First-principles data

Formula & Space group & Functional & Result \\
\hline
ScNiB$_4$ & Pbam, orthorhombic & r2SCAN & product of resistivity and electron mean free path along the least favourable axis 31.5 ×10⁻¹⁶ Ω m² \\
BaSr2LaIr & P4/mmm & r2SCAN & product of resistivity and electron mean free path along the least favourable axis 36.7 ×10⁻¹⁶ Ω m² \\
La$_2$RhIr$_3$ & R-3m, rhombohedral & r2SCAN & product of resistivity and electron mean free path along the least favourable axis 27.1 ×10⁻¹⁶ Ω m² \\
Ba$_4$Sc$_3$O$_{10}$ & I4/mmm, tetragonal & r2SCAN & product of resistivity and electron mean free path along the least favourable axis 45.6 ×10⁻¹⁶ Ω m²; spin polarization P of the electric current -100 % \\
Ti$_2$FePd$_9$ & P4/mmm, tetragonal & r2SCAN & product of resistivity and electron mean free path along the least favourable axis 35.8 ×10⁻¹⁶ Ω m² \\
Ba3SrMg8 & P3m1 & r2SCAN & product of resistivity and electron mean free path along the least favourable axis 63.1 ×10⁻¹⁶ Ω m² \\
RbAm2Cl8 & C2/m & r2SCAN+rVV10 & product of resistivity and electron mean free path along the least favourable axis 163 ×10⁻¹⁶ Ω m²; spin polarization P of the electric current 100 % \\
Ni7Zn3 & C2/m & r2SCAN & product of resistivity and electron mean free path along the least favourable axis 13.9 ×10⁻¹⁶ Ω m²; spin polarization P of the electric current 55 % \\